First-principles data

r2SCAN gives an isolated sheet of InGaSSe in No. 186 (thickness of 2 layers) a computed smallest direct gap of 1.732 eV.